At the r²SCAN level, PtCa$_{3}$Sr in Pm$\bar{3}$m shows a ΔE$_{f}$ of -0.48 eV atom⁻¹. At the optB86b-vdW level, TiPtGa in P63/mmc shows a ΔE$_{f}$ of -0.84 eV atom⁻¹. According to r²SCAN, AuPt$_{2}$ in Immm has a ΔE$_{f}$ of 0.08 eV atom⁻¹. At the DFT-LDA level, Al$_{6}$PAs$_{4}$Sb in Pmm2 (remark: doubtful: it includes the strain energy of another functional's geometry) shows a ΔE$_{f}$ of -0.42 eV atom⁻¹. According to PET-MAD-S 1.6 (machine-learned potential), ZnAgYLa in P4mm has a ΔE$_{f}$ of -0.33 eV atom⁻¹. According to r²SCAN, Ga$_{2}$SbSe in P4/mmm has a ΔE$_{f}$ of -0.20 eV atom⁻¹. According to PET-OMAD-S (machine-learned potential), CuTi$_{3}$ in Pm$\bar{3}$n has a ΔE$_{f}$ of -0.04 eV atom⁻¹. At the r²SCAN+rVV10 level, Li2MgZrSe4 in P2/m (remark: doubtful: it includes the strain energy of another functional's geometry) shows a ΔE$_{f}$ of -1.51 eV atom⁻¹. At the r²SCAN+SOC level, TiCdN$_{2}$ in R$\bar{3}$m shows a ΔE$_{f}$ of -0.75 eV atom⁻¹. At the MACE-MPA-0 (machine-learned potential) level, CuO in P4$_{2}$/mmc shows a ΔE$_{f}$ of -0.72 eV atom⁻¹. Experiment gives CuO (monoclinic, C2/c) a formation enthalpy of -157.3 kJ/mol. According to RPA@PBEsol, MnVSi$_{2}$ in F$\bar{4}$3m (remark: doubtful: it includes the strain energy of another functional's geometry) has a ΔE$_{f}$ of 0.02 eV atom⁻¹. At the GGA-PBEsol level, Al$_{3}$GaN$_{3}$P in Cm shows a ΔE$_{f}$ of -0.79 eV atom⁻¹.